Formula	Space group	System	Method	Remark	Frequency below which phonons contribute 50% of κL [THz]	MFP below which phonons contribute 50% of the lattice thermal conductivity [nm]
4H-silicon carbide	No. 186	N substitutional on C (N_C), 4H, hex. C site, net charge +1, 1E+20 defects/cc, 300 K, relaxation-time approx., excl. free-carrier scattering	r2SCAN + T-matrix and Boltzmann transport	this method missed its lab check on dopants that give free carriers; the defect's scattering is probably a little low	4.8	880